We ran rev-vdW-DF2 on CpH adsorbed on bare Ru(0001) (coverage 0.99 per nm², intact) and found that its d_min(C_ads-Ru_surf) is 2.18 Å.
When the gas-phase ion-pair formation e⁻ + GeMe(OMe)2 → Ge(OMe)2⁺ (rearranged) + CH3⁻ + e⁻ is calculated with PBE0-D3(BJ)//ωB97X-D3(BJ) (remark: not checked against measurements), the thermochemical onset at 0 K is 9.92 eV.
When 4H-SiC(0001), with one H on each top Si atom, after adsorbing 24.4 O per nm² (0.98 nm² cell) is calculated with HSE06//r2SCAN+rVV10 (remark: a rebuilt layer, which a real surface needn't reach; on the hexagonally stacked one of this polytype's two terraces; r2SCAN+rVV10 missed its lab check on level shifts), the modification-induced vacuum level shift, measured against the potential deep inside the slab is -0.40 eV.
When gaseous N2F4 (name: tetrafluorohydrazine) is calculated with ωB97M-V//ωB97X-D3(BJ) (remark: not checked against measurements), the adiabatic electron affinity (optimised anion fragmented but still loosely held together) is 2.04 eV.
We ran r2SCAN on aluminum-doped tetragonal Hf0.5Zr0.5O2 (space group P42/nmc) with Al on 6.25% of its cation sites and compensating vacancies on 1.56% of its O sites (clamped to the polar phase's (111) plane at -1% biaxial strain, in its own lowest orientation, one quasi-random Hf15Zr15Al2O63 cell) (remark: not checked against measurements; the tetragonal cell is distorted, and is tetragonal only on average) and found that its min(apc, bpc, cpc) is 5.059 Å, its intermediate pseudocubic lattice parameter is 5.083 Å and its maximum pseudocubic lattice parameter is 5.214 Å.
When gaseous SiCpMe (name: (cyclopentadienyl)(methyl)silicon) is calculated with ωB97M-V without VV10//ωB97X-D3(BJ), the μ is 0.94 D.
When the [Ba(C2H4O7P2)(H2O)6]²⁻ anion in water (distorted capped square antiprismatic, singlet, ligand bound by 3 phosphoryl O, protonated at alcohol O; ligand, in any protonation state: 1-hydroxyethane-1,1-diphosphonate) is calculated with ωB97M-V/SMD//B3LYP-D4 with no outer waters, the highest Wiberg bond order from Ba to the ligand's phosphoryl O is 0.06, the WBI_min(Ba–OH2) is 0.03 and the maximum Ba–OH₂ Wiberg bond index is 0.04.
We ran HSE06 (partly with r2SCAN force constants) on aluminium antimonide (F-43m) and found that its maximum phonon frequency is 10.4 THz, its angle-averaged slow transverse acoustic (STA) wave speed is 2.64 km s⁻¹, its directionally averaged fast transverse sound velocity is 3.01 km s⁻¹ and its directionally averaged longitudinal sound velocity is 4.93 km s⁻¹.
When Si dangling bond with mixed Ge/O/Si backbonding near the interface of a HfO2/SiO2 stack on Si0.5Ge0.5(001) pseudomorphic to Si (0.6 Å into the Si0.5Ge0.5 from interface 1, the upper (001) face of Si0.5Ge0.5 against SiO2) is calculated with HISS (remark: one site in one model; the same calculation in HSE06 failed its lab check on Si and SiC), the U_eff = E(q+1) + E(q−1) − 2E(q) at q = 0 is 1.08 eV.
We ran ωB97M-V//r2SCAN+rVV10 on aniline adsorbed on diamond(100)-(2×1), with one H on each dimer atom (coverage 0.99 per nm², intact) (remark: not checked against measurements) and found that its adsorption energy, negative when adsorption is favourable is -0.60 eV.
When β-Si3N4(0001) with 6.0 NH2 and 6.0 NH per nm², after adsorbing 5.3 HCl per nm² (1.50 nm² cell) is calculated with r2SCAN+rVV10 (remark: from a provisional projection), the arithmetic mean of the H-N ICOHP over added H atoms bonded to 1 N is -8.31 eV and the mean H-N bond order (ICOBI) for added H bonded to 1 N is 0.77.
We ran r2SCAN-D4//ωB97X-D3(BJ) on the gas-phase electron-impact dissociative ionization e + SF3Cl → SF2Cl⁺ + F + 2e (remark: not checked against measurements) and found that its thermochemical onset at 0 K is 11.97 eV.